| Compound | Case | Method | Remark | Result |
|---|---|---|---|---|
| F-terminated m-HfO₂(1̄11) (18.3 F nm⁻²) | etch step *HfF5 + *O + HF(g) + HF(g) → *HfF5-F + *O-H + HF(g) (HF splitting its H-F bond over HfF5 and O, with a second HF as the proton's relay), 1.31 nm² surface cell | r2SCAN+rVV10 | the surface is metastable, as it has a lower form | zero-point correction to the joint adsorption energy of both molecules before they react 0.16 eV |
| amorphous SiO₂ surface with 1.4 free OH/nm² | etch step (*O)3Si(OH) + HF(g) + H2O(g) → (*O)3SiF + H2O(g) + H2O(g) (HF replacing OH, with H2O as the proton's relay), Si site, reactant r(Si-O) = 1.62, 1.64, 1.64, 1.66 Å, rupture of the 1.62 Å bond, A_cell = 1.45 nm² | r2SCAN+rVV10 | a lower adsorbed state, with the proton already passed, may exist; one patch of a glass that a learned potential made; one site of one small amorphous model; the surface is metastable, as it has a lower form | ZPE contribution to E_coads of both molecules before reaction 0.20 eV |